Task: estimate the HSE06 on r2SCAN geometries result for substitutional Zn on the Ga site at the As core of the Lomer edge dislocation in cubic gallium arsenide in F4̄3m (Burgers vector 1/2⟨110⟩, line along ⟨110⟩, glide plane (001), core structure: 5/7 ring, one defect per 16.0 Å of line) (remark: the same calculation in r2SCAN missed its lab check in Si; includes the potential of a charged line, which depends on the cell; the crystal between the cell's cores is strongly sheared).
Answer: binding energy to the dislocation (positive if they attract, Fermi level 0.28 eV above the valence band) 0.79 eV and binding energy to the dislocation (positive if they attract, Fermi level 0.69 eV above the valence band) 0.79 eV